compound, space group, functional, result
Sr2CuAu3Zn4, P-4m2, r2SCAN, mean Bader charge (Sr) 1.45 e; mean Bader charge (Cu) -0.33 e; mean Bader charge (Au) -1.11 e; mean Bader charge (Zn) 0.19 e
Ce2Sc3Si4 (cerium scandium silicide), Pnma, r2SCAN, "electrons per atom (filled shells, Si 3p) 3.1; band centre from the Fermi level (filled shells, Si 3p) -2.40 eV"
La2Zn3AlGe4 (lanthanum zinc aluminum germanide), P-4m2, r2SCAN, reflectance (450 nm) 59 %; reflectance (550 nm) 60 %; reflectance (633 nm) 60 %; reflectance (650 nm) 60 %
MgAuBi intermetallic, F-43m, r2SCAN+rVV10, states at the Fermi level per eV per atom of its element (Au 5d) 0.053; states at the Fermi level per eV per atom of its element (Bi 6s) 0.028; states at the Fermi level per eV per atom of its element (Bi 6p) 0.21
Sc2H4S, R-3m, r2SCAN, volume 9.6 Å³/atom
MnF4, Cmce, r2SCAN+U+rVV10 shifted to the HSE06 gap, onset of direct absorption at 1 per μm 3.18 eV; computed onset above band gap 0.22 eV; onset of direct absorption at 10 per μm 4.11 eV; direct absorption at 589 nm 0.00 per μm; efficiency of an ideal solar cell 0.5 μm thick by direct absorption 2.7 %
Sc2Pd2Au intermetallic, C2/c, r2SCAN, volume 17.9 Å³/atom
Cs2UF8 (cesium uranium fluoride), Imm2, r2SCAN shifted to the HSE06 gap+SOC, onset of direct absorption at 1 per μm 4.11 eV; computed onset above band gap 0.01 eV; onset of direct absorption at 10 per μm 4.50 eV; direct absorption at 589 nm 0.00 per μm; efficiency of an ideal solar cell 0.5 μm thick by direct absorption 0.0 %